Computed values

At the r2SCAN on r2SCAN+rVV10 geometries level, one triplet O2 molecule in H-free amorphous silicon oxycarbide with 9 at.% C (Si<sub>42</sub>C<sub>10</sub>O<sub>64</sub> model) (at one cell's lowest site, centred 3.08 Å from the nearest atom of the undisturbed glass, closest contact O to O 3.04 Å) (remark: not checked against measurements; the glass is a bond-switching model; the search can miss sites where the gas takes an electron or reacts) shows a ΔE<sub>sol</sub> (free gas → dissolved state, negative if exothermic) of -0.09 eV.

According to RPBE on rescaled r2SCAN geometries, B trapped at a vacancy of Si in RhSi in Pnma (B next to 6 Rh and 2 Si, including the vacancy's formation, B taken from α-rhombohedral B, removed Si referred to the pure element) (remark: not checked against measurements) has a solution energy without ZPE correction of 1.94 eV.

At the r2SCAN+rVV10 level, one Cl2 molecule in amorphous SiCN:H with a hydrogen content of 21 at.% (simulation cell Si<sub>46</sub>N<sub>32</sub>C<sub>26</sub>H<sub>28</sub>) (at one cell's lowest site, centred 2.6 Å from the nearest atom of the undisturbed glass, closest contact Cl to H 2.38 Å) (remark: not checked against measurements; the glass is a bond-switching model; for the intact gas, which may also react with the glass) shows a ΔE<sub>sol</sub> (free gas → dissolved state, negative if exothermic) of -0.68 eV and a zero-point correction to the dissolution energy of 0.03 eV.

According to HSE06 on r2SCAN geometries, an extra Mo atom in organosilicate glass (SiCOH) with one methyl group to three Si (charge +2, Fermi level at mid-gap, mean over cells' lowest sites) (remark: not checked against measurements; the glass is a bond-switching model) has an insertion energy relative to an isolated Mo atom of -0.35 eV.